Calculated properties

When α-Ga2O3 (R-3c) with Nb at 6.25% of the Ga positions and a dopant density of 2.6 × 10²¹ /cm³ (neutral dopants arranged periodically, fixed undoped r2SCAN cell, without spin-orbit interaction) is calculated with LAK on r²SCAN geometries (remark: not checked against measurements), the mean energy of the second-lowest minority-spin Nb d level in the conduction band above the valence band edge is 6.75 eV, the bottom of the second-lowest minority-spin Nb d level in the conduction band above the valence band edge is 6.50 eV, the top of the second-lowest minority-spin Nb d level in the conduction band above the valence band edge is 7.06 eV, the electron occupancy of the next-to-lowest minority-spin Nb d level lying in the conduction band is 0.0 % and the Nb character of the second-lowest minority-spin Nb-d level in the CB is 65 %.